Computed values

adsorbed SiH3Cl on the Ni-terminated (100) surface of δ-Ni2Si (axis convention b < a < c) by optB88-vdW//rev-vdW-DF2 (remark: the same calculation in rev-vdW-DF2 missed its lab check on binding energies) → harmonic free energy of adsorption at 10 Pa and 200 °C -0.47 eV, harmonic free energy of adsorption at 10 Pa and 300 °C -0.21 eV, harmonic free energy of adsorption at 10 Pa and 400 °C 0.04 eV
amorphous SiO2 surface with an OH density of 4.1 nm⁻², reaction OH* + Si(nBu)(OH)3 → C4H11O3Si* + H2O (Si(nBu)(OH)3 = butyltrihydroxysilane), 1.45 nm² supercell, gas pressure 10 Pa by transition-state theory on rev-vdW-DF2//r²SCAN+rVV10 (remark: this method missed its lab check on sticking probabilities; one patch of a glass that a learned potential made; the adsorbed and transition states count from slightly different forms of the surface; the reference surface relaxed to a lower form; the slab has a lower form; with estimated vibrations) → log₁₀ of the net reaction rate per surface site (s⁻¹) at 150 °C, side reactions ignored -2.0, log₁₀ of the net reaction rate per surface site (s⁻¹) at 250 °C, side reactions ignored -2.2, log₁₀ of the net reaction rate per surface site (s⁻¹) at 350 °C, side reactions ignored -2.3, log₁₀ of the net reaction rate per surface site (s⁻¹) at 450 °C, side reactions ignored -2.3